DFT results

| Crystal | Case | Method | Remark | Transition level above valence band of β-Ga2O3 (+1/0) [eV] |
|---|---|---|---|---|
| W on Ga's site with added H near the interface of amorphous Al2O3 on β-Ga2O3(-201) | 2.3 Å into the β-Ga2O3 from interface 1 | r²SCAN | one site in one model; a metastable level in HSE06; the passivant doesn't stay bonded at the defect; its depth differs with its charge; not checked against measurements | 2.92 |